When Nd<sub>2</sub>(SO<sub>4</sub>)<sub>3</sub> (neodymium sulphate) (space group C2/c) is calculated with r²SCAN, the mean Bader charge (Nd) is 2.40 e, the mean Bader charge (S) is 4.12 e and the mean Bader charge (O) is -1.43 e. We ran r²SCAN on Ir<sub>2</sub>NiV (space group R-3m) and found that its mean Bader charge (V) is 1.35 e, its mean Bader charge (Ni) is -0.05 e and its mean Bader charge (Ir) is -0.65 e. When NiTlTeO<sub>6</sub> (space group P4<sub>2</sub>nm) is calculated with r2SCAN+U, the mean Bader charge (Tl) is 1.77 e, the mean Bader charge (Ni) is 1.50 e, the mean Bader charge (Te) is 3.41 e and the mean Bader charge (O) is -1.11 e. We ran r²SCAN on Sc3TaN4 (space group Cmmm) and found that its mean Bader charge (Sc) is 1.79 e, its mean Bader charge (Ta) is 2.21 e and its mean Bader charge (N) is -1.90 e. We ran r²SCAN on Rh<sub>2</sub>LaCaAs<sub>2</sub> (space group Imm2) and found that its mean Bader charge (Ca) is 1.44 e, its mean Bader charge (La) is 1.61 e, its mean Bader charge (Rh) is -0.78 e and its mean Bader charge (As) is -0.75 e. We ran r²SCAN on TaY<sub>3</sub>B<sub>7</sub> (space group Cmcm) and found that its mean Bader charge (Y) is 1.65 e, its mean Bader charge (Ta) is 1.31 e and its mean Bader charge (B) is -0.89 e. We ran r2SCAN+rVV10 on C<sub>13</sub>H<sub>12</sub>N<sub>4</sub>O<sub>7</sub> (space group P-1) and found that its mean Bader charge (C) is 0.37 e, its mean Bader charge (H) is 0.25 e, its mean Bader charge (O) is -0.82 e and its mean Bader charge (N) is -0.51 e. We ran r2SCAN+rVV10 on C<sub>10</sub>H<sub>24</sub>GaN<sub>3</sub> (space group P-1) and found that its mean Bader charge (N) is -1.10 e, its mean Bader charge (H) is 0.01 e, its mean Bader charge (Ga) is 1.33 e and its mean Bader charge (C) is 0.18 e. When Sn<sub>4</sub>CuRh<sub>2</sub> (space group R-3m) is calculated with r²SCAN, the mean Bader charge (Rh) is -0.92 e, the mean Bader charge (Cu) is -0.14 e and the mean Bader charge (Sn) is 0.49 e. When Ba2IrF8 (space group C2/m) is calculated with r²SCAN, the mean Bader charge (Ba) is 1.75 e, the mean Bader charge (Ir) is 2.19 e and the mean Bader charge (F) is -0.71 e. When Eu2Cu6P5 (space group I4/mmm) is calculated with r²SCAN, the mean Bader charge (Eu) is 1.36 e, the mean Bader charge (Cu) is 0.23 e and the mean Bader charge (P) is -0.83 e. We ran r2SCAN+rVV10 on RbBiBeS3 (space group P21/m) and found that its mean Bader charge (Rb) is 0.83 e, its mean Bader charge (Bi) is 1.38 e, its mean Bader charge (Be) is 1.67 e and its mean Bader charge (S) is -1.29 e.